DFT results

Compound & Symmetry & System & Method & Remark & Result \\
\hline
Fe₆MnPt & P4/mmm & -1% uniaxial strain parallel to [110] & PBEsol & - & DOS near EF (about ±0.2 eV) 1.104 states/eV per atom; spin polarisation near the Fermi level 16.94 %; largest local magnetic moment (spin contribution) 2.390 Bohr magnetons; energy relative to the unstrained structure 0.682 meV/atom; uniaxial stress (tension positive) -1.571 GPa \\
AuCu₂Sn & F4̄3m & - & SCAN & - & DOS near EF (about ±0.2 eV) 0.214 states/eV per atom; avg. Fermi velocity vF 12.34 10⁵ m/s \\
NbSi₄Ti & Amm2 & - & PBEsol+SOC & - & DOS near EF (about ±0.2 eV) 0.441 states/eV per atom \\
Ga₂Ge₂MgZn & P3m1 & - & PBEsol & - & DOS near EF (about ±0.2 eV) 0.334 states/eV per atom \\
NiS₂Se₂Ti₂ & Cm & -1% uniaxial strain parallel to [100] & GFN1-xTB (tight binding) & doubtful: it relaxed to a cell whose proportions differ from the given one's by over 8% & DOS near EF (about ±0.2 eV) 1.755 states/eV per atom; energy relative to the unstrained structure 0.155 meV/atom; uniaxial stress (tension positive) -0.569 GPa \\
IrPt₃Si₄ & Pm & in the IrNi₃Si₄ lattice & PBE & - & DOS near EF (about ±0.2 eV) 0.195 states/eV per atom \\
Cd₃SeTe₂ & P3̄m1 & at 4.5 GPa & PW91 & - & DOS near EF (about ±0.2 eV) 0.320 states/eV per atom \\
C₂HfSi & Pmm2 & - & r2SCAN & - & DOS near EF (about ±0.2 eV) 0.336 states/eV per atom \\
NbW₅ & Cmmm & - & PBEsol & - & DOS near EF (about ±0.2 eV) 0.410 states/eV per atom \\
Br₃Cs₄Sb₃ & Cm & - & PBE & - & DOS near EF (about ±0.2 eV) 0.655 states/eV per atom \\
Ru2NbN2 & R3m & - & r2SCAN & doubtful: the cell's symmetry or starting geometry may have kept it from a lower structure & DOS near EF (about ±0.2 eV) 0.594 states/eV per atom \\
Nb₂ReV & P2/m & - & BLYP & - & DOS near EF (about ±0.2 eV) 0.721 states/eV per atom; avg. Fermi velocity vF 5.311 10⁵ m/s \\
CMoNTa & P3m1 & - & PBEsol & - & DOS near EF (about ±0.2 eV) 0.263 states/eV per atom; avg. Fermi velocity vF 3.706 10⁵ m/s \\
Hg₃PbSeTe₃ & P4/mmm & - & PBE & doubtful & DOS near EF (about ±0.2 eV) 0.459 states/eV per atom \\
rock-salt hafnium carbide & Fm3̄m & +1% equibiaxial strain in (001), other strain components zero & PW91 & - & DOS near EF (about ±0.2 eV) 0.141 states/eV per atom; energy relative to the unstrained structure 4.667 meV/atom; avg. in-plane stress (+ = tension) 5.773 GPa \\
AuBBrN & P3m1 & - & r2SCAN & doubtful & DOS near EF (about ±0.2 eV) 0.139 states/eV per atom \\